Calculated properties

r2SCAN run on ordered Ba₀.₅Sr₀.₅VO₃ (space group P6₃/mmc) finished: magnetic moment = 0.00 μB/atom
PBE+U run on Ni5ReO8 (space group Cm) finished: magnetic moment = 0.07 μB/atom
PBE run on MoFeCo₃Cu₃ (space group P4̄m2) finished: magnetic moment = 0.57 μB/atom
PBEsol run on Dy₂CF₂ (space group P3̄m1) finished: magnetic moment = 2.00 μB/atom
r2SCAN run on VNbO₄ (space group Cmmm) finished: magnetic moment = 0.32 μB/atom
vdW-DF-cx run on MnCl₂ (space group C2/m), +2% strain along [100], no Poisson relaxation finished: magnetic moment = 0.00 μB/atom
PBE run on Cd₂CrGe₂ (space group Imm2), fixed Hg₂CrGe₂ cell finished: magnetic moment = 0.74 μB/atom
r2SCAN run on Na3Li2VO4 (space group Pmn21) finished: magnetic moment = 0.20 μB/atom